Simulation summary

| Compound | Symmetry | Case | Theory | Remark | Result |
|---|---|---|---|---|---|
| a-InGaO (In:Ga = 1:5) | - | O atom (bonded to 1 In and 2 Ga; 2.67 Å from the defect) at an O vacancy holding one H (charge +1; as H on metal; the missing O was bonded to 3 Ga; nearest metals Ga at 1.8 Å, Ga at 1.9 Å, Ga at 2.2 Å, Ga at 3.6 Å and Ga at 3.8 Å) | LAK on r2SCAN geometries | such values missed their lab check; a learned potential made the glass | quadrupole coupling C_Q of ¹⁷O -5.40 MHz |
| rutile GeO2 | P42/mnm | N on O's site, net spin 1 μB at charge +2 and 0 μB at charge +1, in a metastable form at charge +2 | HSE06 | one charge is never the lowest (negative U); such barriers missed their lab check, and real ones can be far lower | classical capture barrier from the configuration-coordinate curves (electron capture at charge +2) 0.19 eV; classical capture barrier from the configuration-coordinate curves (hole capture at charge +1) 0.24 eV |